Computed values

At the DFT-LDA level, RbInMo₂O₈ (rubidium indium molybdate) [P-3m1, no. 164] shows an enthalpy of formation of -2.29 eV/atom.
At the HSE level, LaScOTe₂ [P4/nmm, no. 129] shows an enthalpy of formation of -2.25 eV/atom.
According to MS-B86bl, Ca₂ZrMnO₆ [Fm-3m, no. 225] (remark: not the ground state) has an enthalpy of formation of -2.70 eV/atom.
According to GGA-PBEsol, chalcopyrite ZnSiAs2 [I-42d] has an enthalpy of formation of -0.17 eV/atom. Experimentally, it has a formation enthalpy of -92.9 kJ/mol.
According to GGA-PBEsol, LaFeCoP₂ [I-4m2, no. 119] has an enthalpy of formation of -1.11 eV/atom.
According to MACE-MPA-0 (machine-learned potential), Ti3In5 [Pmmm] has an enthalpy of formation of -0.08 eV/atom.
At the SCAN level, VMoPd [P4/nmm, no. 129] (remark: doubtful: it includes the strain energy of another functional's geometry) shows an enthalpy of formation of -0.19 eV/atom.
According to DFT-LDA, CdHg₄Se₂Te₃ [R3m, no. 160] has an enthalpy of formation of -0.20 eV/atom.
According to SevenNet-l3i5 (machine-learned potential), Ca₂Ga₂O₅ [Fmmm, no. 69] has an enthalpy of formation of -2.37 eV/atom.
At the r²SCAN level, Ru₂Ni [P-3m1, no. 164] shows an enthalpy of formation of 0.18 eV/atom.
According to r²SCAN, Cd2CoSn [P63/mmc] has an enthalpy of formation of 0.16 eV/atom.
According to HSE, HgMn₃Se₃Te [P3m1, no. 156] (remark: not the ground state) has an enthalpy of formation of -0.80 eV/atom.
At the optB88-vdW level, YIn₂Al [P4/mmm, no. 123] shows an enthalpy of formation of -0.40 eV/atom.
According to mBEEF, NbW₂RuC₄ [Cmm2, no. 35] has an enthalpy of formation of -0.02 eV/atom.
At the HSE level, Y₆Hg₂AlIn₃ [I4mm, no. 107] shows an enthalpy of formation of -0.59 eV/atom.
At the HSE level, LiYTe₂ [P4/mmm, no. 123] shows an enthalpy of formation of -1.43 eV/atom.
At the rev-vdW-DF2 level, FrRb₂Ag₃P₂ [R-3m, no. 166] shows an enthalpy of formation of -0.34 eV/atom.
At the PET-OMat-S+D3(BJ) (machine-learned potential) level, NaBeAs [P4/nmm, no. 129] shows an enthalpy of formation of -0.39 eV/atom.
According to r²SCAN, Y₆Zn₄InGa [C2/m, no. 12] has an enthalpy of formation of -0.49 eV/atom.
According to SG4, Ge₃As₄ [I-43d, no. 220] has an enthalpy of formation of 0.18 eV/atom.
According to BEEF-vdW, Ga2AlP3 [Cmc21] has an enthalpy of formation of -0.50 eV/atom.
At the DFT-LDA level, V2SSeTe2 [R3m] (remark: doubtful: it includes the strain energy of another functional's geometry) shows an enthalpy of formation of -0.57 eV/atom.
At the DFT-LDA level, CdTa₂O₆ (cadmium metatantalate) [Imm2, no. 44] (remark: doubtful: it includes the strain energy of another functional's geometry) shows an enthalpy of formation of -2.79 eV/atom.
According to MACE-MPA-0 (machine-learned potential), CaAg₃B [P-6m2, no. 187] has an enthalpy of formation of 0.26 eV/atom.
According to r²SCAN, LiAgGa₂Se₃Te [P1, no. 1] has an enthalpy of formation of -0.73 eV/atom.
At the HSE level, Mg₅SSe₄ [Immm, no. 71] (remark: doubtful: it includes the strain energy of another functional's geometry) shows an enthalpy of formation of -1.43 eV/atom.
According to HSE, BaPtTe [I4₁md, no. 109] has an enthalpy of formation of -1.34 eV/atom.
At the r2SCAN-L level, Ti₃W₃Ge₂Si [P-62m, no. 189] shows an enthalpy of formation of -0.35 eV/atom.
At the WC level, Ba2SrV2O8 [R-3m] (remark: doubtful: it includes the strain energy of another functional's geometry) shows an enthalpy of formation of -2.88 eV/atom.
At the r²SCAN level, NaIn2ClBr2 [I4/mmm] shows an enthalpy of formation of -1.19 eV/atom.
At the r²SCAN level, IrCu₃Al₂ [Cmmm, no. 65] shows an enthalpy of formation of -0.31 eV/atom.
At the r²SCAN level, MoAlB₄ [Immm, no. 71] shows an enthalpy of formation of -0.22 eV/atom.